Calculated properties

We ran DFT (PBEsol) on a (10-11) film of Mg8Ag6Sn (about 13 Å thick (on the ordered crystal's own axes), with Pd for the outermost Ag) and found that its work function is 3.98 eV.

We ran DFT (PBEsol) on a (100)-oriented surface of Pd₄Ag₃Ga (I4/mmm) (slab thickness = 10.4 Å) and found that its work function is 4.84 eV.

We ran rVV10 on a slab model of the (100) surface of SrRhZn (~9 Å thick, indexed on the ordered crystal's axes, outermost Rh replaced by Ru) and found that its work function is 2.47 eV.

When a (111)-oriented surface of fluorite protactinium(IV) oxide (slab thickness = 12.5 Å) is calculated with hybrid DFT (HSE06), the work function is 2.51 eV.